First-principles data

With HSE06 on r2SCAN geometries, we obtain for an In atom (bonded to 5 O at 2.06 to 2.24 Å) in amorphous indium zinc oxide with an atomic In:Zn ratio of 1:3 (defect-free, quenched sample 6) (remark: such values missed their lab check, which had only other elements; a learned potential made the glass) a C_Q (e²qQ/h) of ¹¹⁵In of -231 MHz.
Calculations on a Hf atom (bonded to H, 6 C and 2 Cl, and to 3 Ru of the surface) of intact adsorbed HfCp2Cl2 on bare Ru(0001) (coverage 0.99 per nm²) with r2SCAN+rVV10 (remark: partly dissociated, with a bond stretched by over 18%) yield a vertical position with respect to the top non-H surface atom prior to adsorption of 2.4 Å.
Calculations on the reaction Al(CH3)2(Cp)* → Al(CH3)2* + (Cp)* on Al-terminated Ni2Al3(10-11) with RPBE//rev-vdW-DF2 (remark: the top lies below the separated reactants or products) yield an apparent activation barrier, referenced to the gas-phase reactant of -0.49 eV.
With r2SCAN, we obtain for an O atom (bonded to 4 Zn at 1.85 to 2.03 Å) in a-In–Ga–Zn–O with cation ratio In:Ga:Zn = 2:1:3 (defect-free, quenched sample 5) (remark: such values missed their lab check; a learned potential made the glass; the sign means little, as η is near 1) a ¹⁷O quadrupole coupling C_Q (eQV_zz/h) of 1.85 MHz and an EFG tensor asymmetry of 0.91.
Calculations on a free-standing rutile (P42/mnm) TiO₂(110) slab with 6 cation layers (2×1 cell, bare, doped with 1 N for O and 1 F for O per 38 Å² cell, dopants in the outermost cation layer) with one-shot HSE06 on r2SCAN+rVV10 orbitals and geometries (remark: not checked against measurements; the k-mesh can miss a band edge) yield an IE (dopant-side face) of 7.55 eV and an IP (far surface) of 7.84 eV.
With HSE06, we obtain for V_O near the a-SiO₂/β-Ga₂O₃(010) interface (5.8 Å into the amorphous SiO2 from interface 1, at a site bonded to 2 Si) (remark: one site in one model; a metastable level; includes a wider rearrangement of the stack; not converged with the cell's size; this method missed its lab check) a (+2/+1) charge transition level above the VBM of β-Ga₂O₃ of 3.11 eV, a transition level below conduction band of β-Ga2O3 (+2/+1) of 1.09 eV, a Fermi level above the amorphous SiO₂ VBM at which charge states +2 and +1 have equal formation energy of 3.39 eV and an energy from the +2/+1 transition level up to the amorphous SiO₂ CBM of 4.08 eV.
With r2SCAN, we obtain for Hf_In defect near the interface between amorphous HfO₂ and the amorphous In₃GaZn₂O₈ beneath it (6.6 Å into the amorphous In3GaZn2O8 from interface 1, at a site bonded to 6 O) (remark: one site in one model; shallow levels aren't counted) a thermodynamically stable charge state for all Fermi levels in the gap of amorphous In₃GaZn₂O₈ of 1 e.
Calculations on an In atom (neighbours O at 2.09, 2.13, 2.15, 2.19 and 2.22 Å; H at 1.83 Å; nearest metal Zn at 2.85 Å; 1.83 Å from the defect) at interstitial H (charge -1; as H on metal; nearest metals In at 1.8 Å, In at 1.9 Å, Zn at 2.7 Å, Zn at 3.0 Å and In at 3.2 Å) in a-In–Ga–Zn–O with cation ratio In:Ga:Zn = 2:1:1 with LAK on r2SCAN geometries (remark: such values missed their lab check, which had only other elements; a learned potential made the glass; usually not the lowest form at this charge) yield a C_Q (e²qQ/h) of ¹¹⁵In of 181 MHz and an EFG tensor asymmetry of 0.32.
With r2SCAN+rVV10, we obtain for the reaction Ti(NMe2)4 → Ti(NMe2)3* + NMe2* (dissociative adsorption) on clean Cu(110) (1.08 nm² cell) (remark: a structure isn't fully relaxed; crowded by its periodic images) a Bader atomic charge Q(Cu) of the reacting atom in the transition-state structure of 0.10 e, a Bader atomic charge Q(Ti) of the reacting atom in the transition-state structure of 1.86 e and a Bader atomic charge Q(N) of the reacting atom in the transition-state structure of -1.16 e.
With r2SCAN, we obtain for H_i defect in amorphous In-Ge oxide, cation ratio In:Ge = 5:1 (charge -1, as a hydroxyl whose O is bonded to In at 2.21 Å, In at 2.21 Å, In at 2.27 Å, with the next O 1.48 Å from H) (remark: a learned potential made the glass; this method's wavenumbers just missed their lab check) a harmonic O–H stretch wavenumber of 2339 cm⁻¹, an O–H distance of 1.038 Å and a q_Bader(H) of 0.62 e.
Calculations on the reaction MoH2Cp2* → MoH2(Cp)* + (Cp)* on Mo(110) precovered with 11.4 NH per nm² (1.75 nm² cell) with optB88-vdW//rev-vdW-DF2 (remark: the same calculation in rev-vdW-DF2 missed its lab check on clean surfaces' barriers) yield an apparent activation barrier, referenced to the gas-phase reactant of 0.96 eV.
Calculations on an ordered monolayer of the thiol C12H23F3S (R-SH → RS* + ½ H2, R = 12,12,12-trifluorododecyl) on clean Pt(111) (5 molecules per nm², 1 per cell) with r2SCAN+rVV10 on rev-vdW-DF2 geometries (remark: not checked against measurements) yield a monolayer formation energy per molecule from the uncoated substrate and the vapor (negative values favorable) of -2.55 eV and a work function of the unfunctionalized surface of 5.84 eV.